With HSE06, we obtain for Co substituting for Mg in wolframite-type MgWO4 (P2/c) (1 in 8) a ΔE_sub of 2.8 eV.

Calculations on Cd(Ga) (site 2 of 3) in Ca-Ir-Zn-Ga compound Ca2Ir3ZnGa4 (No. 115) (1/16 substitution) with vdW-DF (remark: doubtful: it includes the strain energy of another functional's geometry) yield a ΔE_sub of 1.0 eV.